Within a mean-field microkinetic model on optB88-vdW//rev-vdW-DF2 (worse than guessing on published processes), thermal ALD of Mo on Mo(111) from MoO2I2, then SiH4 (doses: 10 Pa for 2 s then 100 Pa for 10 s, with 5 s purges) (remark: this model missed its lab check; a real surface may go on oxidising; no growth of Mo, with solid SiO2 favoured; that may be false, as this functional puts deposition too far uphill; the precursor alone deposits more if its residues can form a compound) is found to have a net Mo growth per cycle (300 °C) of 0.00 atoms/nm² and a net Mo growth per cycle (400 °C) of 0.00 atoms/nm².
thermal ALD of MoSi₂ on Si-terminated hexagonal MoSi₂(10-11) from MoBr₄, then SiHCl₃, then H₂ (doses: 10 Pa for 2 s then 100 Pa for 10 s then 100 Pa for 10 s, with 5 s purges) was studied in a mean-field microkinetic model on rev-vdW-DF2 (worse than guessing on published processes) (remark: this model missed its lab check; growth from the precursor alone may be false; some by-products' volatility is assumed; saturation is unsure, as dense layers rebuild the surface; no growth of MoSi2, with solid MoBr2 favoured; that may be false, as this functional puts deposition too far uphill), where its net Mo growth per cycle (100 °C) equals 0.0098 atoms/nm² and its net Si growth per cycle (100 °C) equals 0.00 atoms/nm².
thermal ALD of Mo5Si3 on Si-terminated Mo5Si3(110) from MoH2Cp2, then Si2H6 (doses: 10 Pa for 2 s then 100 Pa for 10 s, with 5 s purges) was studied in a mean-field microkinetic model on rev-vdW-DF2 (worse than guessing on published processes) (remark: this model missed its lab check; the model has no sink for the precursor's carbon, so any that stays limits growth; no growth of Mo5Si3, with solid SiC favoured; that may be false, as this functional puts deposition too far uphill), where its net Mo growth per cycle (400 °C) equals 0.00 atoms/nm² and its net Si growth per cycle (400 °C) equals 0.00 atoms/nm².
thermal ALD of Mo3Si on Si-terminated Mo3Si(110) from MoH2Cp2, then Si2Cl6, then H2 (doses: 10 Pa for 2 s then 100 Pa for 10 s then 100 Pa for 10 s, with 5 s purges) was studied in a mean-field microkinetic model on rev-vdW-DF2 (worse than guessing on published processes) (remark: this model missed its lab check; growth from the precursor alone may be false; the model has no sink for the precursor's carbon, so any that stays limits growth; some by-products' volatility is assumed; no growth of Mo3Si, with solid C favoured; that may be false, as this functional puts deposition too far uphill), where its net Mo growth per cycle (200 °C) equals 0.00 atoms/nm² and its net Si growth per cycle (200 °C) equals 0.00 atoms/nm².